First-principles data

Calculations on La2In3Bi3 [Pmmm] with r²SCAN+rVV10 yield a density of 8.98 g/cm³, an energy above competing phases of 24 meV/atom, a cohesive energy of 3.64 eV/atom and a states at Fermi level of 0.45 per eV per atom.
Calculations on CdZnSe2 [P-4m2, No. 115] with r²SCAN+rVV10 yield a density of 5.52 g/cm³, an energy above competing phases of 14 meV/atom and a cohesive energy of 2.87 eV/atom.